{"compound": "Cu13Pt2", "space_group": "P-1, triclinic", "method": "PET-OMAD-S (machine-learned potential)", "Hill shear modulus [GPa]": 49.18, "Young's modulus (Voigt–Reuss–Hill average) [GPa]": 134.0, "Poisson's ratio νH in the Hill approximation": 0.362, "longitudinal wave velocity of the polycrystalline aggregate [km/s]": 4.484, "aggregate shear-wave velocity VS [km/s]": 2.085, "Debye temperature ΘD from the average sound velocity [K]": 306.2}
{"compound": "Sc4Rh8Zn2InGe", "space_group": "C2/m", "method": "PET-OMat-S (machine-learned potential)", "Hill shear modulus [GPa]": 69.26, "Young's modulus (Voigt–Reuss–Hill average) [GPa]": 180.3, "frequency of the highest optical mode at Γ in the computed cell [cm⁻¹]": 261.3, "mixing energy relative to Sc2Rh4ZnIn and Sc2Rh4ZnGe in the R-3m structure [meV/atom]": -2.763, "Poisson's ratio νH in the Hill approximation": 0.302, "longitudinal wave velocity of the polycrystalline aggregate [km/s]": 5.264}
{"compound": "OsRu2P12", "space_group": "P1, triclinic", "method": "PET-OMAD-S (machine-learned potential)", "Hill shear modulus [GPa]": 94.30, "Young's modulus (Voigt–Reuss–Hill average) [GPa]": 234.9, "frequency of the highest optical mode at Γ in the computed cell [cm⁻¹]": 520.1, "mixing energy relative to OsP4 and RuP4 in the P-1 structure [meV/atom]": 0.077, "Poisson's ratio νH in the Hill approximation": 0.245, "longitudinal wave velocity of the polycrystalline aggregate [km/s]": 7.124}
{"compound": "Mo6Ta5Zr", "space_group": "Immm, orthorhombic", "method": "PET-OMat-S (machine-learned potential)", "Hill shear modulus [GPa]": 50.42, "Young's modulus (Voigt–Reuss–Hill average) [GPa]": 139.9, "Poisson's ratio νH in the Hill approximation": 0.387, "longitudinal wave velocity of the polycrystalline aggregate [km/s]": 4.643, "aggregate shear-wave velocity VS [km/s]": 1.991, "Debye temperature ΘD from the average sound velocity [K]": 260.0}
{"compound": "MgBePb2As4", "space_group": "I-4", "method": "PET-MAD-S 1.6 (machine-learned potential)", "Hill shear modulus [GPa]": 25.92, "Young's modulus (Voigt–Reuss–Hill average) [GPa]": 66.82, "c11 [GPa]": 73.28, "c12 [GPa]": 41.93, "c13 [GPa]": 41.31, "c33 [GPa]": 79.60}
{"compound": "InV2", "space_group": "I4/mmm, tetragonal", "method": "PET-OMat-S (machine-learned potential)", "Hill shear modulus [GPa]": 78.83, "Young's modulus (Voigt–Reuss–Hill average) [GPa]": 195.9, "Poisson's ratio νH in the Hill approximation": 0.242, "longitudinal wave velocity of the polycrystalline aggregate [km/s]": 5.605, "aggregate shear-wave velocity VS [km/s]": 3.268, "Debye temperature ΘD from the average sound velocity [K]": 426.1}
{"compound": "Sr2TiNbB8", "space_group": "Immm", "method": "PET-OMat-S (machine-learned potential)", "Hill shear modulus [GPa]": 172.3, "Young's modulus (Voigt–Reuss–Hill average) [GPa]": 386.0, "frequency of the highest optical mode at Γ in the computed cell [cm⁻¹]": 779.6, "mixing energy relative to SrNbB4 and SrTiB4 in the P6/mmm structure [meV/atom]": -6.278, "Poisson's ratio νH in the Hill approximation": 0.120, "longitudinal wave velocity of the polycrystalline aggregate [km/s]": 8.912}
{"compound": "Zr2SiGeO8", "space_group": "I-4m2, tetragonal", "method": "HSE06", "Hill shear modulus [GPa]": 98.56, "Young's modulus (Voigt–Reuss–Hill average) [GPa]": 257.4, "c11 [GPa]": 394.2, "c12 [GPa]": 76.56, "c13 [GPa]": 152.1, "c33 [GPa]": 468.4}
{"compound": "Cu2SiSSe2", "space_group": "Cmc21, orthorhombic", "method": "PET-OMAD-S (machine-learned potential)", "Hill shear modulus [GPa]": 31.17, "Young's modulus (Voigt–Reuss–Hill average) [GPa]": 82.41, "Poisson's ratio νH in the Hill approximation": 0.322, "longitudinal wave velocity of the polycrystalline aggregate [km/s]": 4.864, "aggregate shear-wave velocity VS [km/s]": 2.493, "Debye temperature ΘD from the average sound velocity [K]": 311.3}
{"compound": "Sr3NBi", "space_group": "Pm-3m", "method": "r2SCAN", "Hill shear modulus [GPa]": 40.22, "Young's modulus (Voigt–Reuss–Hill average) [GPa]": 94.21, "c11 [GPa]": 102.8, "c12 [GPa]": 20.21, "c44 [GPa]": 39.52, "Poisson's ratio νH in the Hill approximation": 0.171}
{"compound": "Ba2PbSrO4", "space_group": "Cmmm", "method": "r2SCAN", "Hill shear modulus [GPa]": 41.91, "Young's modulus (Voigt–Reuss–Hill average) [GPa]": 107.9, "Poisson's ratio νH in the Hill approximation": 0.287, "longitudinal wave velocity of the polycrystalline aggregate [km/s]": 4.552, "aggregate shear-wave velocity VS [km/s]": 2.488, "Debye temperature ΘD from the average sound velocity [K]": 307.3}
{"compound": "Al4PtRu3", "space_group": "R-3m, rhombohedral", "method": "PET-MAD-S 1.6 (machine-learned potential)", "Hill shear modulus [GPa]": 118.7, "Young's modulus (Voigt–Reuss–Hill average) [GPa]": 297.9, "c11 [GPa]": 362.2, "c12 [GPa]": 125.4, "c13 [GPa]": 119.4, "c33 [GPa]": 368.9}
{"compound": "Ga6Al2N7P", "space_group": "P3m1", "method": "MACE-MPA-0 (machine-learned potential)", "Hill shear modulus [GPa]": 81.05, "Young's modulus (Voigt–Reuss–Hill average) [GPa]": 203.9, "c11 [GPa]": 255.1, "c12 [GPa]": 87.88, "c13 [GPa]": 71.51, "c33 [GPa]": 291.7}
{"compound": "Fe4CoAl2", "space_group": "R-3m", "method": "SevenNet-0 (machine-learned potential)", "Hill shear modulus [GPa]": 62.41, "Young's modulus (Voigt–Reuss–Hill average) [GPa]": 164.1, "c11 [GPa]": 258.4, "c12 [GPa]": 109.1, "c13 [GPa]": 75.12, "c33 [GPa]": 288.9}
{"compound": "Fe2LaC2", "space_group": "Fddd, orthorhombic", "method": "PET-OMat-S (machine-learned potential)", "Hill shear modulus [GPa]": 74.85, "Young's modulus (Voigt–Reuss–Hill average) [GPa]": 198.9, "Poisson's ratio νH in the Hill approximation": 0.329, "longitudinal wave velocity of the polycrystalline aggregate [km/s]": 6.214, "aggregate shear-wave velocity VS [km/s]": 3.138, "Debye temperature ΘD from the average sound velocity [K]": 457.5}
{"compound": "Sc2Pd12BiSb", "space_group": "I4/mmm", "method": "MACE-MPA-0 (machine-learned potential)", "Hill shear modulus [GPa]": 51.20, "Young's modulus (Voigt–Reuss–Hill average) [GPa]": 137.2, "frequency of the highest optical mode at Γ in the computed cell [cm⁻¹]": 204.4, "mixing energy relative to ScPd6Sb and ScPd6Bi in the P4/mmm structure [meV/atom]": 0.657, "Poisson's ratio νH in the Hill approximation": 0.340, "longitudinal wave velocity of the polycrystalline aggregate [km/s]": 4.478}
{"compound": "CuIr2Zr2Hf", "space_group": "C2/m, monoclinic", "method": "SevenNet-0 (machine-learned potential)", "remark": "doubtful: it relaxed to a cell whose proportions differ from the given one's by over 8%", "Hill shear modulus [GPa]": 22.83, "Young's modulus (Voigt–Reuss–Hill average) [GPa]": 65.21, "frequency of the highest optical mode at Γ in the computed cell [cm⁻¹]": 178.1, "Poisson's ratio νH in the Hill approximation": 0.428, "longitudinal wave velocity of the polycrystalline aggregate [km/s]": 3.809, "aggregate shear-wave velocity VS [km/s]": 1.352}
{"compound": "AuYSi", "space_group": "Cmc21, orthorhombic", "method": "PET-OMAD-S (machine-learned potential)", "Hill shear modulus [GPa]": 43.21, "Young's modulus (Voigt–Reuss–Hill average) [GPa]": 112.5, "Poisson's ratio νH in the Hill approximation": 0.302, "longitudinal wave velocity of the polycrystalline aggregate [km/s]": 4.197, "aggregate shear-wave velocity VS [km/s]": 2.235, "Debye temperature ΘD from the average sound velocity [K]": 273.5}
{"compound": "ZnCdMgSe3", "space_group": "P63mc, hexagonal", "method": "MACE-MPA-0 (machine-learned potential)", "Hill shear modulus [GPa]": 17.55, "Young's modulus (Voigt–Reuss–Hill average) [GPa]": 46.67, "c11 [GPa]": 69.94, "c12 [GPa]": 36.78, "c13 [GPa]": 28.12, "c33 [GPa]": 85.04}
{"compound": "Sc4PtIn3", "space_group": "P4/mmm", "method": "MACE-MPA-0 (machine-learned potential)", "Hill shear modulus [GPa]": 31.05, "Young's modulus (Voigt–Reuss–Hill average) [GPa]": 80.71, "c11 [GPa]": 100.5, "c12 [GPa]": 39.86, "c13 [GPa]": 60.72, "c33 [GPa]": 80.68}
{"compound": "Ga2PSb", "space_group": "Pmc21, orthorhombic", "method": "MACE-MPA-0 (machine-learned potential)", "Hill shear modulus [GPa]": 36.38, "Young's modulus (Voigt–Reuss–Hill average) [GPa]": 92.07, "Poisson's ratio νH in the Hill approximation": 0.265, "hardness (Vickers, empirical estimate) [GPa]": 5.494, "longitudinal wave velocity of the polycrystalline aggregate [km/s]": 4.848, "aggregate shear-wave velocity VS [km/s]": 2.740}
{"compound": "PtRbCsC2", "space_group": "P3m1, trigonal", "method": "PBEsol", "Hill shear modulus [GPa]": 16.34, "Young's modulus (Voigt–Reuss–Hill average) [GPa]": 42.98, "c11 [GPa]": 36.00, "c12 [GPa]": 19.09, "c13 [GPa]": 10.64}
{"compound": "Y3PtAl3Si2", "space_group": "P-62m", "method": "PET-OMAD-S (machine-learned potential)", "Hill shear modulus [GPa]": 62.60, "Young's modulus (Voigt–Reuss–Hill average) [GPa]": 154.4, "c11 [GPa]": 157.7, "c12 [GPa]": 60.72, "c13 [GPa]": 60.85, "c33 [GPa]": 191.7}
{"compound": "Rh4Ti4AsP3", "space_group": "P-43m, cubic", "method": "PBEsol", "Hill shear modulus [GPa]": 63.49, "Young's modulus (Voigt–Reuss–Hill average) [GPa]": 170.9, "frequency of the highest optical mode at Γ in the computed cell [cm⁻¹]": 346.0, "mixing energy relative to TiRhAs and TiRhP in the F-43m structure [meV/atom]": 4.051, "Poisson's ratio νH in the Hill approximation": 0.346, "longitudinal wave velocity of the polycrystalline aggregate [km/s]": 6.287}